| Compound | Symmetry | System | Method | Remark | Result |
|---|---|---|---|---|---|
| MgCd5STe5 | P3m1 | Cl(S) center, 1 in every 4 substituted | HSE06 | doubtful | total spin magnetic moment of the cell 0.000 Bohr magnetons; largest on-site spin moment 0.000 Bohr magnetons |
| wolframite-type ScTaO4 | P2/c | Pt substituting for Sc, 25% Pt | r²SCAN | - | total spin magnetic moment of the cell 1 Bohr magnetons; largest on-site spin moment 0.566 Bohr magnetons |
| NiTeO | P4/nmm | Al substituting for Ni, 1 in 8 | HSE06 | doubtful | total spin magnetic moment of the cell 10.53 Bohr magnetons |
| rhombohedral Ba2BiTaO6 | - | Rb(Ba) center, 1 in every 6 substituted | M06-SX | doubtful | total spin magnetic moment of the cell 1 Bohr magnetons |
| Mg2CdZn3O6 | Pm | neutral V(Mg) center (site 1 of 2), 24-atom host supercell | r²SCAN | - | total spin magnetic moment of the cell 2 Bohr magnetons; largest on-site spin moment 0.411 Bohr magnetons |
| Zn3STe2 | P63mc | neutral H interstitial, 36-atom cell | LDA | doubtful: the moment doesn't fit the electron count, so bands are partly filled on this k-mesh | total spin magnetic moment of the cell 0.875 Bohr magnetons; largest on-site spin moment 0.238 Bohr magnetons |
| Fr2CdSe2 | Ibam | neutral H(i) center, 30-atom host supercell | r2SCAN+D3(BJ)-ATM | - | total spin magnetic moment of the cell 1 Bohr magnetons; largest on-site spin moment 0.731 Bohr magnetons |
| Pt3Se4Te2 | - | V substituting for Pt (next to 3 Se and 3 Te) in a sheet, 1 in 9 | HSE06 | - | total spin magnetic moment of the cell 1 Bohr magnetons; largest on-site spin moment 1.908 Bohr magnetons |
| NaC4N3 | P-1 | O(N) center (site 1 of 3), 1 in every 18 substituted | PBEsol | - | total spin magnetic moment of the cell 1 Bohr magnetons; largest on-site spin moment 0.187 Bohr magnetons |
| Cd2HgZn3S6 | P3m1 | Cl(S) center (next to 1 Hg and 3 Zn), 1 in every 18 substituted | HSE06 | doubtful: a missing or small moment may come from starting with too little spin, or none | total spin magnetic moment of the cell 0.000 Bohr magnetons; largest on-site spin moment 0.000 Bohr magnetons |
| Cs2Au2SnS4 | Fddd | neutral H(i) center, 36-atom host supercell | TASK | - | total spin magnetic moment of the cell 1 Bohr magnetons; largest on-site spin moment 0.227 Bohr magnetons |
| Ag2AuGaF6 | C2/m | neutral Cu(i) center, 30-atom host supercell | SOGGA | - | total spin magnetic moment of the cell 1 Bohr magnetons; largest on-site spin moment 0.384 Bohr magnetons |
| scheelite-type HfGeO4 | - | La(Hf) center, 1 in every 4 substituted | MS1 | - | total spin magnetic moment of the cell 1 Bohr magnetons; largest on-site spin moment 0.247 Bohr magnetons |
| K3PtH5 | P4/mbm | In(Pt) center, 1 in every 4 substituted | AM05 | - | total spin magnetic moment of the cell 0.996 Bohr magnetons; largest on-site spin moment 0.052 Bohr magnetons |
| YWN3 | Pmc21 | neutral N interstitial, 30-atom cell | MVS | - | total spin magnetic moment of the cell 1 Bohr magnetons; largest on-site spin moment 0.309 Bohr magnetons |
| FeCl4 | Cmmm | neutral V(Cl) center (1-fold site), 40-atom host supercell | r2SCAN+rVV10 | doubtful: the moment doesn't fit the electron count, so bands are partly filled on this k-mesh | total spin magnetic moment of the cell 1.545 Bohr magnetons; largest on-site spin moment 3.857 Bohr magnetons |
| CaTiF5 | C2/c | O(F) center (site 1 of 3), 1 in every 20 substituted | r²SCAN | - | total spin magnetic moment of the cell 3 Bohr magnetons; largest on-site spin moment 0.755 Bohr magnetons |
| H4MnO2Br2 | C2/m | neutral Mn interstitial, 36-atom cell | PBEsol | not the ground state | total spin magnetic moment of the cell 25 Bohr magnetons; largest on-site spin moment 4.189 Bohr magnetons |
| ordered InP0.5As0.5 | Pmm2 | neutral V(P) center (site 2 of 3), 32-atom host supercell | PBEsol | doubtful | total spin magnetic moment of the cell 0.103 Bohr magnetons; largest on-site spin moment 0.007 Bohr magnetons |
| Ba3Ru2O7 | I4/mmm | neutral V(Ba) center (12-fold site), 24-atom host supercell | r²SCAN | doubtful | total spin magnetic moment of the cell 9.99 Bohr magnetons |
| CaSeO4 | I41/a | neutral Se vacancy, 24-atom cell | rev-vdW-DF2 | - | total spin magnetic moment of the cell 2 Bohr magnetons; largest on-site spin moment 0.461 Bohr magnetons |
| RaMn2O3 | C2/m | neutral V(Mn) center, 36-atom host supercell | PBEsol | - | total spin magnetic moment of the cell 3 Bohr magnetons; largest on-site spin moment 3.845 Bohr magnetons |
| In7PAs4Sb2 | R3m | neutral In vacancy (site 7 of 7), 42-atom cell | r²SCAN | doubtful: the moment doesn't fit the electron count, so bands are partly filled on this k-mesh | total spin magnetic moment of the cell 1.891 Bohr magnetons; largest on-site spin moment 0.521 Bohr magnetons |
| MgZn5S5Se | P3m1 | neutral V(Zn) center (site 5 of 5), 36-atom host supercell | PBEsol | doubtful | total spin magnetic moment of the cell 0.499 Bohr magnetons; largest on-site spin moment 0.122 Bohr magnetons |
| γ-Ge3N4 | - | Re(Ge) center (6-fold site), 1 in every 12 substituted | r²SCAN | - | total spin magnetic moment of the cell 3 Bohr magnetons |
| ScAuO3 | Cmmm | neutral V(Sc) center, 30-atom host supercell | BEEF-vdW | - | total spin magnetic moment of the cell 2.943 Bohr magnetons; largest on-site spin moment 0.395 Bohr magnetons |
| β-cristobalite SiO2 | I-42d | vanadium-for-silicon substitution, 1 in every 16 substituted | HLE17 | - | total spin magnetic moment of the cell 1 Bohr magnetons; largest on-site spin moment 1.018 Bohr magnetons |
| LiBaOH | P4/nmm | neutral V(H) center, 32-atom host supercell | LDA | - | total spin magnetic moment of the cell 1 Bohr magnetons; largest on-site spin moment 0.019 Bohr magnetons |
| InGa2Al3P6 | P-4m2 | neutral Ga(i) center, 24-atom host supercell | LDA | doubtful | total spin magnetic moment of the cell 0.000 Bohr magnetons; largest on-site spin moment 0.000 Bohr magnetons |
| Rb3SbF6 | R3 | O(F) center (site 1 of 2), 1 in every 24 substituted | PBEsol | - | total spin magnetic moment of the cell 1 Bohr magnetons |
| InBiO4 | P2/c | N(O) center (next to 2 Bi and 1 In), 1 in every 16 substituted | AM05 | - | total spin magnetic moment of the cell 1.074 Bohr magnetons; largest on-site spin moment 0.625 Bohr magnetons |
| ordered Ga0.25Al0.75As0.625Sb0.375 | Cm | neutral As(Ga) center (next to 2 As and 2 Sb), 32-atom host supercell | LDA | - | total spin magnetic moment of the cell 0.000 Bohr magnetons; largest on-site spin moment 0.000 Bohr magnetons |